When ScCrN$_2$ (space group C2/m) is calculated with r2SCAN+rVV10, the ρ is 5.19 g/cm^3, the energy relative to competing phases is 30 meV/atom and the cohesive energy is 5.97 eV atom⁻¹.
We ran r2SCAN+rVV10 on NaMoO$_2$ (space group P-1) and found that its net magnetization is 0.0 μ_B/atom.
When CaLa$_3$Co$_3$C$_3$ (space group Pmmm) is calculated with r2SCAN meta-GGA, the magnitude of the spin polarisation of the Fermi-level density of states is 0.0 %.
We ran r2SCAN+rVV10 on NaNi$_3$O$_6$ (space group Cm) and found that its E$_{form}$ is -1.2 eV atom⁻¹.
When GdBS$_3$ (space group P-1) is calculated with r2SCAN meta-GGA, the ρ is 4.14 g/cm^3, the energy relative to competing phases is 71 meV/atom and the cohesive energy is 5.17 eV atom⁻¹.
When half-Heusler FeTiTe is calculated with r2SCAN meta-GGA, the bulk modulus is 157 GPa.
When PtI$_2$ (space group I4$_1$/a) is calculated with HSE06 hybrid DFT, the computed bandgap energy is 2.0 eV.
We ran r2SCAN meta-GGA on BaCdTl (space group Pnma) and found that its cell volume per atom is 33 Å³/atom.
We ran r2SCAN+rVV10 on PaTaO5 (protactinium tantalum oxide) (space group C2/c, #15) and found that its E$_{form}$ is -3.5 eV atom⁻¹.
When Mn$_2$(NH$_3$)S$_2$ (space group P2$_1$/m) is calculated with r2SCAN+rVV10, the cell volume per atom is 14 Å³/atom.
When Ca$_6$Ni$_{23}$ (space group Fm-3m) is calculated with r2SCAN meta-GGA, the highest magnetic moment on any atom is 0.77 μB, the saturation magnetisation μ_0M_s is 0.31 T, the magnitude of the spin polarisation of the Fermi-level density of states is 72 % and the min(E$_{non}$-FM) − E$_{FM}$ is 12 meV per magnetic atom.
When VMo$_2$Si$_6$ (space group C222) is calculated with r2SCAN meta-GGA, the net magnetization is 0.0 μ_B/atom.